GeSb2Te4 (GST124) (space group Pbam, no. 55); r2SCAN shifted to the HSE06 gap + spin-orbit coupling; refractive index in the long-wavelength limit: 4.31; electronic dielectric constant: 18.6; refractive index at a wavelength of 589 nm: 4.42; optical anisotropy Δn in the long-wavelength limit: 0.435; birefringence value (Δn) at λ = 589 nm: 0.196; photon energy at which the direct absorption coefficient reaches 1 μm⁻¹: 0.92 eV; vs observed: GeSb2Te4 (rock salt, Fm-3m): refractive index 3.6 (film, at 650 nm, metastable crystalline)
AcMoO3 (space group Imma); r2SCAN+U shifted to the HSE06 gap; refractive index in the long-wavelength limit: 2.31; electronic dielectric constant: 5.32; refractive index at a wavelength of 589 nm: 2.40; optical anisotropy Δn in the long-wavelength limit: 0.028; birefringence value (Δn) at λ = 589 nm: 0.030; Abbe number: 17